DFT results

crystal & space group & case & theory & remark & result \\
\hline
triclinic Ag$_4$TeS$_7$ & P1, #1 & +2.4% (001) biaxial strain & PET-OMat-S (machine-learned potential) & - & strain-induced change in total energy 3.700 meV per atom; avg. in-plane stress (+ = tension) 1.060 GPa \\
hexagonal MgRhSi & P-62m, #189 & - & DFT-HSE06 & - & DOS near E$_F$ (about ±0.2 eV) 0.271 states/eV per atom \\
trigonal HfZrTiMnAl$_3$ & P3m1, #156 & - & DFT-PBEsol & - & atomic volume 16.5 Å³ per atom \\
hexagonal AuInSn & P6$_3$mc, #186 & - & DFT-PBEsol & without LO-TO splitting & highest optical phonon frequency at Γ 130 cm^-1 \\
tetragonal CaNiAuSi$_2$ & I-4m2, #119 & - & DFT-HSE06 & - & DOS near E$_F$ (about ±0.2 eV) 0.373 states/eV per atom; Voigt–Reuss–Hill shear modulus 48.39 GPa; aggregate Young's modulus Y (VRH) 126.4 GPa; elastic stiffness coefficient c$_{11}$ 177.9 GPa; elastic stiffness coefficient c$_{12}$ 52.45 GPa; elastic stiffness coefficient c$_{13}$ 82.77 GPa \\
orthorhombic HfTiSi$_2$O$_8$ & C222, #21 & - & DFT-HSE06 & - & calculated min. direct gap 4.049 eV \\
tetragonal HfCuGeSi & P4/nmm, #129 & - & SevenNet-l3i5 (machine-learned potential) & - & ΔH$_f$ -0.44 eV/atom \\
tetragonal AuGaSe$_2$ & P4$_2$/m, #84 & - & DFT (LDA) & - & hole effective mass (harmonic mean over directions) 0.518 m_0; Voigt–Reuss–Hill shear modulus 6.69 GPa; aggregate Young's modulus Y (VRH) 17.74 GPa; elastic stiffness coefficient c$_{11}$ 21.05 GPa; elastic stiffness coefficient c$_{12}$ 12.81 GPa \\
rhombohedral Cd$_3$Hg$_2$Zn$_2$Te$_7$ & R3m, #160 & - & PET-OMat-S (machine-learned potential) & without LO-TO splitting & highest optical phonon frequency at Γ 172 cm^-1 \\
tetragonal BaMnSn & P4/nmm, #129 & - & HISS & - & maximum atom-resolved spin moment 4.662 μB \\
orthorhombic TaNb & Cmmm, #65 & - & N12-SX & - & DOS near E$_F$ (about ±0.2 eV) 1.068 states/eV per atom; mean Fermi velocity ⟨v$_F$⟩ 6.805 10⁵ m/s \\
tetragonal Na$_2$BaSrAs$_2$ & P-4m2, #115 & - & CAM-B3LYP & - & calculated E$_{gap}$ 3.99 eV \\